DFT results

Within r2SCAN, Zr6CrTe2 in P-62m is found to have a plasma frequency of 2.04 eV, a rms Fermi velocity of 2.28 ×10⁵ m/s, a resistivity times mean free path of 29.6 ×10⁻¹⁶ Ω m², a lowest plasma frequency of 1.30 eV, a highest plasma frequency of 3.02 eV and a resistivity times mean free path along best axis of 14.6 ×10⁻¹⁶ Ω m².